DFT results

DFT (PBEsol) run on CuGe2P3 (Imm2), neutral O interstitial, 30-atom cell, from the pure elements finished: formation energy = -1.3 eV
LDA+U run on PuCl3 (P63/m) finished: largest spin moment on one atom = 5.111 μB
PET-OMat-S (machine-learned potential) run on Al6NiRh2Co3 (Immm) finished: shear modulus (Hill average) = 71.70 GPa, Young's modulus (Hill average) = 189.0 GPa, highest zone-centre vibration of the computed cell = 373.5 cm⁻¹, energy of mixing from Rh5NiAl6 and Co5NiAl6 in the Immm structure = 16.39 meV/atom, Poisson's ratio (Hill average) = 0.318, longitudinal speed of sound in a polycrystal = 6.311 km/s
HSE06 hybrid DFT run on SrMo15 (Cmmm), middle pair (remark: doubtful: it includes the strain energy of another functional's geometry) finished: interaction energy of the pair (negative for attraction) = 0.078 eV
HSE12s run on FeAuZn (P4/nmm), (110) surface, 8.3 Å film finished: work function = 4.7 eV
r2SCAN+SOC run on InSc2Mg (P4/mmm), Cd on the In site, 1-in-8 replacement (remark: doubtful: the average over energy may be far from the value at the Fermi level itself, and can even change the other way) finished: density of states within about 0.4 eV of the Fermi level = 0.802 states/eV per atom
HSE06 hybrid DFT run on Nb2SnZr7C4N6 (Cm), middle dopant–dopant configuration (remark: doubtful: it includes the strain energy of another functional's geometry) finished: interaction energy of the pair (negative for attraction) = -0.236 eV
HSE06 hybrid DFT run on Ga3BaSi (I4mm), neutral antisite Ga on the Si sublattice, 45-atom cell, chemical potentials of the pure elements (remark: doubtful: it includes the strain energy of another functional's geometry) finished: formation energy = -0.4 eV
MACE-MPA-0 (machine-learned potential) run on Al3B3N3SbP2 (P31m) finished: shear modulus (Hill average) = 55.02 GPa, Young's modulus (Hill average) = 139.6 GPa, highest zone-centre vibration of the computed cell = 654.1 cm⁻¹, energy of mixing from AlBNP and AlBNSb in the P3m1 structure = 16.97 meV/atom, Poisson's ratio (Hill average) = 0.269, longitudinal speed of sound in a polycrystal = 6.872 km/s
r2SCAN+rVV10 run on CoTiGe (P31m) (remark: doubtful: it relaxed to a cell whose proportions differ from the given one's by over 8%) finished: density of states within about 0.4 eV of the Fermi level = 0.594 states/eV per atom, spin polarisation near the Fermi level = 13.44 %, largest spin moment on one atom = 1.380 μB
r2SCAN meta-GGA run on ScInTiZnN (Pmmm) finished: volume = 16 Å³ per atom
DFT (PBEsol) run on PdRh3Y4 (P4/mmm), neutral Rh monovacancy (site 1 of 3), 32-atom cell, chemical potentials of the pure elements finished: formation energy = 1.6 eV